At the r²SCAN level, manganese mononitride (MnN) in I4/mmm, No. 139 (under biaxial strain of +1% in the (001) plane) shows a calculated bandgap of 0.00 eV. At the r²SCAN level, Au12Pb3Sb in Fmm2, No. 42 shows a calculated bandgap of 0.00 eV.